r2SCAN meta-GGA run on KNa2Cu2AgP2 in P-3m1 finished: atomic volume = 20.8 Å³ per atom